Computed values

compound	symmetry	case	method	remark	result
BaAg₂Cl₄	I422, No. 97	-	DD-RSH-CAM with spin-orbit coupling	-	theoretical energy band gap 5.88 eV
CsCdPO₄	P6₃, No. 173	gap: HSE06, wavelength: 589, thickness: 500	r2SCAN+rVV10 with independent particles and HSE06's gap, where absorption reaches 1 per μm	by direct transitions alone, 0.88 eV above the indirect gap	optical absorption edge taken at α = 1 μm⁻¹ 5.94 eV
NpGe₃	Pm3̄m, No. 221	-	r²SCAN	-	formation energy from the elements -0.35 eV per atom
BaPd(BO3)2	R-3	-	r2SCAN+rVV10	-	net magnetization 0.00 Bohr magnetons per atom